First-principles data

compound & space group & system & functional & remark & result \\
\hline
TaTiSi$_2$ & Cmmm, no. 65 & - & WC & doubtful & density of states within about 0.2 eV of the Fermi level 0.526 states/eV per atom \\
monoclinic cobalt monogermanide & - & -1.6% (001) biaxial strain & DFT (PBEsol) & - & density of states within about 0.2 eV of the Fermi level 0.538 states/eV per atom; energy relative to the unstrained cell 7.078 meV/atom; mean in-plane stress, positive in tension -5.439 GPa \\